Calculated properties

NH2-treated Ga dangling bond (N3 back-bonded) near the SiO2/Al0.25Ga0.75N interface on the polar faces, 0.6 Å from interface 1 on the Al0.25Ga0.75N side, metal-face Al0.25Ga0.75N(0001) in contact with SiO2
functional: HSE06
remark: one site in one model; the site was built around H, so may be tight; a lower structure may be missing; the passivant also bonds to other atoms; its depth differs with its charge; not checked against measurements
BE relative to a free NH2 radical (positive = bound), charge state 0 initial and final: 3.85 eV
binding energy (positive if bound) relative to a free NH2 radical, Fermi level at the VBM of Al0.25Ga0.75N: 2.07 eV
energy released on binding a free NH2 radical, Fermi level at the middle of the Al0.25Ga0.75N band gap: 2.63 eV
NH2 removal energy to a free NH2 radical with EF at the Al0.25Ga0.75N conduction-band minimum: 3.85 eV